Simulation summary

Within r2SCAN, tetragonal PtPd$_4$Sb$_2$ (space group No. 123) is found to have a reflectivity (450 nm) of 55 %, a reflectivity (550 nm) of 58 %, a reflectivity (633 nm) of 61 % and a reflectivity (650 nm) of 62 %.

Within r2SCAN, Sr2SnSi2 (space group Cmmm) is found to have an electronic density of states N(E$_F$) with SO coupling of 0.30 per eV per atom.

tetragonal PbCs$_2$Cl$_4$ (space group No. 139) was studied in r2SCAN+rVV10, where its average Bader charge of Cs equals 0.89 e, its average Bader charge of Pb equals 1.30 e and its average Bader charge of Cl equals -0.77 e.

Within r2SCAN+rVV10, monoclinic Ag$_4$Br$_3$Cl$_2$ (space group No. 15) is found to have a mean atomic volume of 23.8 Å^3/atom.

Within r2SCAN, monoclinic Mn$_2$Ac$_2$S$_5$ (space group No. 12) is found to have a m$_h$* at 20° from [10$\bar{1}$] of 0.97 mₑ, a m$_h$* at 9° from [101] of 1.9 mₑ and a b-axis hole effective mass of 4.2 mₑ.

Within r2SCAN+rVV10, monoclinic Y$_6$SbTe$_3$Se$_2$ (space group No. 12) is found to have a ⟨V$_{Bader}$⟩(Y) of 16.9 Å3, a ⟨V$_{Bader}$⟩(Sb) of 40.0 Å3, a ⟨V$_{Bader}$⟩(Te) of 40.5 Å3 and a ⟨V$_{Bader}$⟩(Se) of 32.4 Å3.

rhombohedral GaMg$_2$SbO$_6$ (space group No. 146) was studied in HSE06, where its calculated smallest direct gap equals 4.61 eV, its calculated band gap with SOC equals 4.46 eV and its calculated lowest direct energy gap with spin–orbit effects equals 4.60 eV.

MgVBO4 (space group Cmcm) was studied in r2SCAN+U, where its maximum integrated spin magnetization within an atomic sphere equals 1.50 μ_B and its min E(other magnetic orders) − min E(altermagnetic orders) equals -1.9 meV per magnetic atom.